First-principles data

Calculations on Te4O9(0001) contacted by δ-NbN(100) with r2SCAN+rVV10 with HSE06 band edges (remark: this method failed a lab check: a barrier's change between two metals on one substrate) yield an E_c − E_F at the interface of 0.544 eV and an E_F − E_v at the interface of 3.08 eV.